DFT results

- SnHg2STe2 (P3m1): DFT-r2SCAN elastic modulus C33 46.06 GPa, elastic modulus C44 14.11 GPa, ν (Hill average) 0.344, polycrystalline longitudinal sound velocity 2.706 km/s, speed of sound (shear waves, polycrystal) 1.318 km/s, Debye temperature from elastic constants 137.8 K
- HfCr3Al2C2 (P3m1): DFT-PBEsol elastic modulus C33 318.1 GPa, elastic modulus C44 139.3 GPa, ν (Hill average) 0.214, polycrystalline longitudinal sound velocity 6.997 km/s, speed of sound (shear waves, polycrystal) 4.221 km/s, Debye temperature from elastic constants 605.8 K
- Cd3ZnSTe3 (R3m): DFT-PBEsol elastic modulus C33 80.33 GPa, elastic modulus C44 13.99 GPa, median ħω of optical transitions 4.147 eV, ν (Hill average) 0.342, polycrystalline longitudinal sound velocity 3.490 km/s, speed of sound (shear waves, polycrystal) 1.709 km/s
- RuCoPt2Al6 (P3m1): DFT-PBEsol elastic modulus C33 288.9 GPa, elastic modulus C44 68.37 GPa, ν (Hill average) 0.309, polycrystalline longitudinal sound velocity 5.675 km/s, speed of sound (shear waves, polycrystal) 2.985 km/s, Debye temperature from elastic constants 402.2 K
- B2PSb (I-42d), on the lattice of B2PAs: DFT-HSE06 elastic modulus C33 378.6 GPa, elastic modulus C44 186.9 GPa, ν (Hill average) 0.233, polycrystalline longitudinal sound velocity 8.647 km/s, speed of sound (shear waves, polycrystal) 5.100 km/s, Debye temperature from elastic constants 725.0 K
- Lu3O4At (P4/mmm): DFT-r2SCAN elastic modulus C33 89.97 GPa, elastic modulus C44 12.15 GPa, ν (Hill average) 0.292
- Sc4Sb2PSe (P4/mmm), on the lattice of Sc4As2PSe: DFT-HSE06 elastic modulus C33 307.0 GPa, elastic modulus C44 41.00 GPa, ν (Hill average) 0.277, polycrystalline longitudinal sound velocity 6.271 km/s, speed of sound (shear waves, polycrystal) 3.481 km/s, Debye temperature from elastic constants 426.4 K
- HfSHCl (R3m): rev-vdW-DF2 elastic modulus C33 49.26 GPa, elastic modulus C44 10.93 GPa, ν (Hill average) 0.250
- Mn4AgC2As (P-6m2): DFT-PBEsol elastic modulus C33 274.4 GPa, elastic modulus C44 68.49 GPa, maximum spin magnetic moment on a single atom 2.093 μ_B, ν (Hill average) 0.308, polycrystalline longitudinal sound velocity 5.955 km/s, speed of sound (shear waves, polycrystal) 3.135 km/s
- CsRbOsO4 (I-4): DFT-PBEsol elastic modulus C33 18.61 GPa, elastic modulus C44 2.01 GPa, ν (Hill average) 0.400, polycrystalline longitudinal sound velocity 2.156 km/s, speed of sound (shear waves, polycrystal) 0.882 km/s, Debye temperature from elastic constants 99.90 K
- CoPtNi2Al4 (I4mm): DFT-PBEsol elastic modulus C33 198.0 GPa, elastic modulus C44 119.2 GPa, ν (Hill average) 0.357, polycrystalline longitudinal sound velocity 5.680 km/s, speed of sound (shear waves, polycrystal) 2.678 km/s, Debye temperature from elastic constants 388.6 K
- Ti5Cu3 (P4/mmm): DFT-r2SCAN elastic modulus C33 162.6 GPa, elastic modulus C44 82.40 GPa, ν (Hill average) 0.335, polycrystalline longitudinal sound velocity 5.815 km/s, speed of sound (shear waves, polycrystal) 2.898 km/s, Debye temperature from elastic constants 392.9 K
- TaCo4Si5 (P4/mmm): DFT-PBEsol elastic modulus C33 321.4 GPa, elastic modulus C44 67.72 GPa, ν (Hill average) 0.401, polycrystalline longitudinal sound velocity 5.953 km/s, speed of sound (shear waves, polycrystal) 2.417 km/s, Debye temperature from elastic constants 362.8 K
- Hf3S (P6_322): DFT (LDA) elastic modulus C33 185.6 GPa, elastic modulus C44 48.58 GPa, ν (Hill average) 0.361, polycrystalline longitudinal sound velocity 4.160 km/s, speed of sound (shear waves, polycrystal) 1.940 km/s, Debye temperature from elastic constants 241.5 K
- Pt2Au3 (I4/mmm): DFT-PBEsol elastic modulus C33 246.2 GPa, elastic modulus C44 54.17 GPa, ν (Hill average) 0.411, polycrystalline longitudinal sound velocity 3.655 km/s, speed of sound (shear waves, polycrystal) 1.418 km/s, Debye temperature from elastic constants 189.4 K
- Mo3Pt5 (P4/mmm): DFT-r2SCAN elastic modulus C33 442.4 GPa, elastic modulus C44 118.3 GPa, ν (Hill average) 0.301, polycrystalline longitudinal sound velocity 5.085 km/s, speed of sound (shear waves, polycrystal) 2.715 km/s, Debye temperature from elastic constants 364.5 K